- mono-H-terminated Ge(100)-(2×1) (one H bonded to each dimer atom), etch step Br(g) → Br (on its neighbour Ge), with none of the surface's bonds parted (the first reaction of Br• near the Ge-Ge back bond of (*Ge)GeBr3; once the site has reacted with 2 HBr), 1.28 nm² cell: rev-vdW-DF2//r2SCAN+rVV10 (remark: r2SCAN+rVV10 missed its lab check on barriers; a barrierless path may exist; a lower path may exist; another bond may react more easily; its electronic state is in doubt; semilocal DFT tends to lower or remove radicals' barriers; the etchant has already bound at the start; the saddle may be that of another motion) reaction barrier with respect to the path's starting point 0.40 eV
- α-cristobalite SiO2(101) surface with 4.9 single silanol groups/nm², reaction O-Zr(C5H5)(NMe2)2* + H2 → O-ZrH(C5H5)(NMe2)* + HNMe2 (co-reactant's ligand exchange; following O-H* + ZrCp(NMe2)3 → O-Zr(C5H5)(NMe2)2* + HNMe2; the grafted Zr is bonded to one O of the surface), 1.63 nm² cell: HSE06-D3(BJ)//r2SCAN+rVV10 with a ωB97M-V cluster correction (remark: r2SCAN+rVV10 missed its lab check on barriers) ΔE‡ relative to the adsorbed reactants 1.13 eV, ΔE‡ relative to separated reactants 1.03 eV
- β-Si3N4(0001) with 6.0 NH2 and 6.0 NH per nm², etch step (*N)2(*NH)SiF + HF(g) → (*N)2SiF2···*NH2 (HF adding across the Si-N back bond (to *NH), with a neighbouring group of the surface as the proton's relay), 1.50 nm² cell: ωB97M-V//r2SCAN+rVV10 (remark: r2SCAN+rVV10 missed its lab check on barriers; a higher saddle may lie on the way; other bonds change too) reaction barrier with respect to the adsorbed reactant 1.44 eV, energy of the transition state relative to the isolated reactants 0.78 eV